SrRu2Pb2 (I4/mmm)
functional: PBEsol
volume per atom: 23.8 Å³/atom